When Sn₂Cu₃Ni₂Co in #6 (+3% [100] uniaxial strain, lateral dimensions fixed) is calculated with LDA, the average DOS within approximately ±0.2 eV of the Fermi level is 0.616 states/eV per atom, the E(ε) − E(0) is 7.324 meV/atom and the applied uniaxial stress (σ > 0 for tension) is 5.747 GPa.
We ran PBEsol on AlSbP2Br2 in P2/m and found that its average DOS within approximately ±0.2 eV of the Fermi level is 0.238 states/eV per atom.
As measured, Cu2MnSn (Heusler, Fm-3m) has an ordered moment of 4.1 μB (for Mn). When Cu2MnSn in Cmcm is calculated with PBEsol, the average DOS within approximately ±0.2 eV of the Fermi level is 0.497 states/eV per atom, the spin polarization near the Fermi level is -20.63 % and the highest spin magnetic moment among all atomic sites is 3.124 Bohr magnetons.
When In₄PO₄I in #12 (in the unit cell of Bi₄PO₄I) is calculated with PBEsol, the average DOS within approximately ±0.2 eV of the Fermi level is 0.154 states/eV per atom.